Computed values

HfTa2O6 [P42/mnm]
functional: HSE06 hybrid DFT
computed smallest direct band-gap energy E<sub>g</sub>,dir: 0.98 eV